Calculated properties

When a Zn_Mg^0 center (site 1 of 2) in Mg4LaZn8 (C2/m, monoclinic) (supercell size: 26 atoms, reference: pure elements) is calculated with HSE (remark: doubtful: it includes the strain energy of another functional's geometry), the formation energy is -0.03 eV. When a v_Sr^0 center in SrAu3Ge (C2/m, monoclinic) (supercell size: 30 atoms, reference: pure elements) is calculated with r²SCAN, the formation energy is 3.34 eV. We ran r²SCAN+SOC on a P_S center (next to 1 Cu and 3 In) in CuInS2 (R3m, rhombohedral) (1 out of 14) and found that its substitution energy is 0.36 eV. We ran GGA-PBEsol on Li2PbGeS2Se2 (P2, monoclinic) and found that its mean distance from Ge to its 4 nearest neighbours is 2.297 Å. We ran rVV10 on a neutral Hf-on-Zr antisite (next to 6 Se) in HfZrSe3Te (C2/m) (36-atom cell, from the pure elements) and found that its formation energy is 0.13 eV. When a neutral Ti-on-Cu antisite in CuTiO3 (P-1) (30-atom cell, from the pure elements) is calculated with r²SCAN+rVV10 (remark: doubtful: it includes the strain energy of another functional's geometry), the formation energy is -6.06 eV. We ran r²SCAN+D3(BJ) on a Cr_Sb center in rhombohedral Sb2Te3 (R-3m, rhombohedral) (1 out of 14) and found that its lattice constant a is 4.255 Å, its lattice constant c is 30.87 Å, its mean distance from the doped site to its 6 nearest neighbours is 2.809 Å and its change in volume per atom is -1.356 %. When a Cu_i^0 center in Co2AgCu2Al5 (Cm, monoclinic) (supercell size: 30 atoms, reference: pure elements) is calculated with vdW-DF-cx (remark: doubtful: it includes the strain energy of another functional's geometry), the formation energy is 0.02 eV. When a neutral Mg vacancy (next to 12 Mg) in Mg14InBi (P-6m2) (48-atom cell) is calculated with v2-sregTM (remark: doubtful), the density of states within about 0.4 eV of the Fermi level is 0.408 states/eV per atom. We ran GGA-PBEsol on a v_Cu^0 center in HfTiNi2Cu2Ga2 (P-4m2, tetragonal) (supercell of 32 atoms) and found that its density of states within about 0.4 eV of the Fermi level is 0.492 states/eV per atom. When PtSn2Nb2S10 (Cm, monoclinic) is calculated with HSE06+D3(BJ) (remark: doubtful: it includes the strain energy of another functional's geometry), the formation energy is -0.75 eV/atom. We ran HSE on a v_Pt^0 center in Rh6PtGa (C2/m, monoclinic) (supercell of 32 atoms) and found that its density of states within about 0.4 eV of the Fermi level is 0.727 states/eV per atom. When Sc4HfAl2 (R-3m, rhombohedral) is calculated with GGA-PBEsol, the elastic constant C33 is 126.7 GPa, the elastic constant C44 is 45.27 GPa, the Poisson's ratio (Hill average) is 0.281, the longitudinal speed of sound in a polycrystal is 5.082 km/s, the transverse speed of sound in a polycrystal is 2.805 km/s and the elastic Debye temperature is 338.2 K. We ran HSE on Sr2Sc2CuAgTe6 (Amm2, orthorhombic) and found that its volume is 28.5 Å³/atom. When the (11-20) surface of Na2CdSTe (P3m1) (4.6 Å film) is calculated with PET-OMat-S (machine-learned potential), the surface energy is 0.23 J/m2. We ran GGA-PBEsol on a v_In^0 center (site 4 of 4) in In4GaAl2N7 (Cm, monoclinic) (supercell size: 28 atoms, reference: pure elements) and found that its formation energy is 6.15 eV. In the lab, CoPd (phase not stated) shows an ordered moment of 1.97 μB (for Co, neutron diffraction). We ran HSE on CoPd (P3m1, trigonal) (remark: doubtful: the run may have ended in a false, metastable or unconverged electronic or spin state) and found that its density of states within about 0.4 eV of the Fermi level is 0.386 states/eV per atom, its spin polarisation near the Fermi level is -38.52 % and its largest spin moment on one atom is 2.364 μB. We ran r²SCAN+D3(BJ) on a neutral Li interstitial in ZrSnS3Te (P3m1) (24-atom cell) and found that its density of states within about 0.4 eV of the Fermi level is 0.246 states/eV per atom. When a v_I^0 center in Tl3SeI (P63/mmc, hexagonal) (supercell of 30 atoms) is calculated with HSE, the theoretical widest gap near the Fermi level is 1.484 eV and the theoretical gap between filled and empty levels is 0.000 eV. We ran r²SCAN+D3(BJ) on AgNCO (P21/m, monoclinic) and found that its onset of strong absorption (10 per μm) is 3.179 eV, its reflectance at 589 nm is 15.13 %, its refractive index at 589 nm is 2.273, its extinction coefficient at 589 nm is 0.000, its refractive index at 193 nm is 1.401 and its extinction coefficient at 193 nm is 1.065. We ran vdW-DF2 on the (010) surface of NbVSb4 (Cm) (3.6 Å film) and found that its magnetic moment is 0.24 μB/atom. When a Va_W^0 center (site 2 of 3) in VW3N4 (Pmm2, orthorhombic) (supercell size: 32 atoms, reference: pure elements) is calculated with GGA-PBEsol, the formation energy is -1.59 eV. We ran LDA on RbFeS2 (001) (C2/c, monoclinic) (7.2 Å thick) and found that its magnetic moment is 0.57 μB/atom. When a N_i^0 center in Ta2PtAl3 (R-3m, rhombohedral) (supercell of 24 atoms) is calculated with r²SCAN+D3(BJ)-ATM, the density of states within about 0.4 eV of the Fermi level is 0.348 states/eV per atom.